DFT results

Formula; Space group; Theory; Computed least direct gap [eV]
B2CsF8Rb; No. 166; HSE06; 10.09